{"formula": "yttrium nickel indium antimonide Y3Ni3InSb2", "sg": "Imm2, No. 44", "case": "(110) facet, NM calculation", "xc": "r²SCAN", "surface energy [J/m²]": 1.28}
{"formula": "magnesium tin antimonide Mg6Sn2Sb", "sg": "P-3m1, No. 164", "case": "(01-12) facet", "xc": "r²SCAN", "surface energy [J/m²]": 0.44}
{"formula": "Ca6La6ScGa6Al6Hf6SbO48", "sg": "R-3", "case": "(02-21) surface", "xc": "r²SCAN", "surface energy [J/m²]": 1.50}
{"formula": "(100)-oriented half-Heusler MgAgAs surface", "xc": "r²SCAN", "surface energy [J/m²]": 0.57}